Simulation summary

## monoclinic Zr2Ir2Ga [No. 15]
DFT-r2SCAN results
states at the Fermi level: 0.68 per eV per atom